DFT results

crystal	space group	case	theory	pair separation r(Cu–C) for the most stable structure identified [Å]
cubic Mo	Im$\bar{3}$m, #229	pair of substitutional copper (replacing molybdenum) and interstitial carbon atoms, 108 atoms in the defect-free supercell	r2SCAN	1.89